Crystal, Space group, Case, Functional, Remark, Isotropic ⁹¹Zr HFCC [MHz]
HfZrO4, Pc, "vacancy of Hf next to a vacancy of O, polar orthorhombic phase, Hf and Zr in alternate (001) planes, charge -1, spin 1/2, on the O site with 2 Hf and 1 Zr at a mean 2.11 Å, about C1 symmetry, nucleus: Zr with 7 O at 2.10 to 2.25 Å, 2.1 Å from the atom with the most spin", DD-PBE0 on HSE06 geometries, this charge is never the stable one; the isotropic part is numerically unsure by about 3 MHz; the isotropic part lacks core polarization, 9.78
monoclinic ZrO₂, -, "V_O-V_O pair, charge -1, spin 1/2, on the O site with 4 Zr at a mean 2.21 Å and the O site with 4 Zr at a mean 2.21 Å, about Ci symmetry, nucleus: Zr with 7 O at 2.03 to 2.29 Å, 3.93 Å from the atom with the most spin, mean of 2 alike", PBEsol on HSE06 geometries, "hardly checked against measurements for such a metal; much of the isotropic part may be the PAW potential's error; the isotropic part is numerically unsure by about 3 MHz; the orbital term is left out, and may be large; the isotropic part lacks core polarization", -3.12